First-principles data

MnFe2Ga (#225) / PBEsol+SOC (remark: not the ground state) / net spin moment: 0.51 μB/atom
SrLa2S2F4 (#139) / DFT-PBEsol / minimum optical phonon frequency ω_min at the Γ point (imaginary modes negative): 72.32 cm⁻¹ / mean electronic dielectric constant ε_∞: 4.592 / mean long-wavelength refractive index: 2.143
TiHf2Ga (#123), fixed TiNb2Ga cell / DFT (r2SCAN) / average nearest-neighbor distance: 2.749 Å / Hf-site bond length averaged over the 12 nearest neighbours: 2.883 Å
SrCaPt3Zn (R3m), at 15 GPa / hybrid DFT (HSE06) / minimum optical phonon frequency ω_min at the Γ point (imaginary modes negative): 87.88 cm⁻¹